tetragonal AuHfTa [P4/nmm] | HSE12 | density of electronic states g(E) within roughly 0.2 eV on either side of the Fermi level: 0.465 states/eV per atom
TlCdPCl6 [P312] | r2SCAN | harmonic average of the effective mass of holes over crystal directions: 1.149 m_0
monoclinic O6RuSr2Zn [C2/m] | MACE-MPA-0 (machine-learned potential) | wavenumber of the lowest-lying optical phonon at the Brillouin zone centre (negative if imaginary): 54.00 cm^-1
trigonal Au2InLaO4 [P-3m1] | PBEsol | theoretical E_gap: 0.3 eV
orthorhombic Rh2Ta [Cmcm] | PBEsol | density of electronic states g(E) within roughly 0.2 eV on either side of the Fermi level: 0.649 states/eV per atom
YScIn2N4 [P4mm], +1% biaxial strain in the (001) plane | HSE06 (remark: without LO-TO splitting) | highest-frequency Γ mode without LO–TO splitting: 648 cm^-1
WC-type VN [P-6m2] | PBEsol (remark: doubtful) | electron-phonon resistivity at 300 K: 19 micro-ohm cm [lab value: VN (fcc, Fm-3m): resistivity 85 μΩ cm]
cubic scandium orthoniobate [F-43m] | r2SCAN | effective mass of electrons: 1.03 m_0
orthorhombic AsAu2O8PSr2 [Amm2] | HSE06 | harmonic average of the effective mass of holes over crystal directions: 1.163 m_0 | VRH shear modulus G: 31.15 GPa | Hill Young's modulus EH: 83.82 GPa | highest Γ-point phonon frequency of the simulation cell: 1021 cm^-1 | Hill-averaged Poisson ratio: 0.345 | longitudinal sound speed in the polycrystalline material: 4.533 km/s
Al2S2IBr [Cm] | rVV10 | wavenumber of the lowest-lying optical phonon at the Brillouin zone centre (negative if imaginary): 35.90 cm^-1
trigonal Cs2NaO9Ta3 [P-3m1] | MACE-MPA-0+D3(BJ) (machine-learned potential) | incompressibility: 179 GPa
rhombohedral ordered Mg0.4Hg0.2Zn0.4Te [R3m] | PET-OMat-S (machine-learned potential) | ΔEf: -0.6 eV/atom
cubic ordered In0.75Al0.25Sb [P-43m] | PET-OMat-S+D3(BJ) (machine-learned potential) | ΔEf: 0.0 eV/atom
trigonal AuCuGe2La2 [P3m1] | AM05 | volume per atom: 22 A^3/atom
tetragonal ordered GeS0.5Te0.5 [I-42d] | HSE06 | volume per atom: 26 A^3/atom
rhombohedral barium carbodiimide [R-3m] | LDA | volume per atom: 19 A^3/atom
trigonal Be5HgS3Se3 [P3m1] | HSE06 | ΔEf: -0.8 eV/atom
tetragonal AgCuGa2La [I-4m2] | LAK | density of electronic states g(E) within roughly 0.2 eV on either side of the Fermi level: 0.484 states/eV per atom
trigonal Al2NP [P3m1], ε_biax = +1% in the (0001) plane | HSE06 | theoretical E_gap: 0.8 eV
tetragonal AlBGa2N4 [P-42m] | PBEsol | effective mass of electrons: 0.29 m_0
orthorhombic ordered Ba2.5Ca0.5SiO [Imm2] | r2SCAN | density ρ: 4.653 g cm⁻³ | average nearest-neighbor distance: 2.702 angstrom | lattice constant a: 7.511 angstrom | unit-cell edge length b: 10.22 angstrom | c-axis length: 7.575 angstrom | mean interatomic distance between calcium and its 2 nearest neighbouring atoms: 2.413 angstrom
tetragonal PbSe5Sr4 [I4/m] | r2SCAN (remark: without LO-TO splitting) | highest-frequency Γ mode without LO–TO splitting: 147 cm^-1
monoclinic AlAs4BGaIn [Pm], 1.5 GPa | HSE06 | theoretical E_gap: 1.0 eV
rhombohedral AsLi2Rb [R3m] | PBEsol | wavenumber of the lowest-lying optical phonon at the Brillouin zone centre (negative if imaginary): 43.45 cm^-1 | directionally averaged lattice thermal conductivity κL at 300 K: 2.126 W m-1 K-1 | lattice thermal conductivity perpendicular to the c axis at 300 K: 2.392 W m-1 K-1 | average κL at 300 K (isotopically pure): 2.147 W m-1 K-1